wurtzite GaN, Pt_i, M_tot = 1 μ_B at q = +1, M_tot = 0 μ_B at q = 0; HSE06 (remark: such barriers missed their lab check, and real ones can be far lower); electron capture barrier E_b (classical, CCD, initial charge state q = +1): 0.60 eV; nonradiative electron capture barrier in the Marcus approximation, charge state +1 before capture: 0.82 eV; classical hole-capture energy barrier from the crossing of the configuration-coordinate curves, initial charge 0: 0.22 eV; Marcus barrier for valence-band hole capture by the 0 charge state: 0.11 eV
4H-SiC (space group P63mc), Pt on Si's site, on the hexagonal site of Si, net spin 3 μB at charge -1 and 2 μB at charge -2; HSE06; (−1/−2) level relative to the valence band maximum: 2.66 eV; (−1/−2) level's depth below the conduction band minimum: 0.48 eV
amorphous AlOF, reaction Al* + 3 F* + 3 SiBr4(g) → Al vacancy + AlBr3(g) + 3 SiFBr3(g) at a top Al atom (originally bonded to 4 F and 2 O), in a rebuilt form of the surface, 1.39 nm² cell; RPBE//r²SCAN+rVV10 (remark: r2SCAN+rVV10 missed its lab check on which materials etch; one site of one small amorphous model); net reaction energy per atom removed: 2.26 eV
BN (space group F-43m), Ga_B, atoms exchanged with reservoirs of the pure elements; rev-vdW-DF2 with HSE06 band edges (remark: not converged with the cell's size; not checked against measurements); defect formation energy E^f for a mid-gap Fermi level: 4.87 eV; q minimizing the formation energy E_f(q) at E_F = E_g/2 above the VBM: 0.00 e
gaseous TeBr3, name: tellurium tribromide; B2GP-PLYP-D3(BJ)//ωB97X-D3(BJ) (remark: not checked against measurements); vertical ionisation energy (VIE): 8.63 eV; AIE: 7.55 eV; E(neutral) − E(anion) with both at the neutral equilibrium geometry: 2.95 eV; EA_ad: 3.77 eV; vertical photodetachment energy of the anion: 3.87 eV
Cl_O defect in a-In-Ga-Zn-O with a cation ratio of In:Ga:Zn = 1:1:4, mean of the values at the individual sites; DD-PBE0 (remark: a learned potential made the glass; not checked against measurements; the sites that gave a value needn't be typical); V_O filling energy per ½Cl2 (charge 0 vacant, +1 occupied, ε_F at the CBM, negative if energy is released): -1.48 eV; V_O filling energy per ½Cl2 (charge +2 vacant, +1 occupied, ε_F at the CBM, negative if energy is released): -2.66 eV
amorphous phase of In-Ga-Zn-O with 1:3:2 cation stoichiometry, O atom (bonded to 3 Ga; 3.60 Å from the defect) at interstitial H (charge +1; as a hydroxyl; nearest metals Zn at 2.4 Å, In at 2.5 Å, In at 2.8 Å, Ga at 2.9 Å and Zn at 2.9 Å); LAK on r²SCAN geometries (remark: such values missed their lab check; a learned potential made the glass); NQCC C_Q for ¹⁷O: 3.85 MHz
Si(O)H(OH)⁻(g) → SiH(OH)(g) + O⁻(g); ωB97M-V//ωB97X-D3(BJ) (remark: not checked against measurements); reaction energy for dissociation at 0 K: 5.20 eV
adsorbed BH2OCH(CH2N(CH3)2)(CH3) on the (111) surface of copper; RPBE//rev-vdW-DF2 (remark: the same calculation in rev-vdW-DF2 missed its lab check); surface binding energy of the adsorbate, E_b (negative if bound): 0.95 eV; formation energy with gas-phase BH3, H2O, CH4, NH3 and H2 molecules as reference: 5.06 eV
the aqueous cleavage of the Si-H bond of SiH(SiH3)2-H (a cluster model of silicon) by F⁻, 1 further explicit water, etchant at 1 mol/L, associative path; r²SCAN-D4/SMD//B3LYP-D4 (remark: this method missed its lab check; with so few waters the separated reactants lie too high, so the etchant seems too reactive); maximum Gibbs energy rise from the reactants or any minimum to a later transition state at 25 °C: 66.1 kJ mol⁻¹; lg(k/s⁻¹) per bond from Eyring theory at 25 °C and c(etchant) = 1 mol/L: 1.2
zirconium oxide Zr3O (space group R32), structure optimized with r2SCAN; PBEsol + Boltzmann transport with a constant mean free path (remark: not checked against measurements); [ρ(B) − ρ(0)]/ρ(0) (orbital, B ⊥ J, mean of three axes, Bλ = 100 T nm): 3.8 %; [ρ(B) − ρ(0)]/ρ(0) (orbital, B ⊥ J, mean of three axes, Bλ = 1000 T nm): 88 %; orbital magnetoresistance with field parallel to current (average of three axes, B times mean free path = 100 T nm): 1.5 %; orbital magnetoresistance with field parallel to current (average of three axes, B times mean free path = 1000 T nm): 23 %
the reaction CH3CH2CH2CH* → CH3CH2CH2C* + H* on Rh(211); rev-vdW-DF2 (remark: this method missed its lab check); reaction barrier measured from the adsorbed reactant: 0.20 eV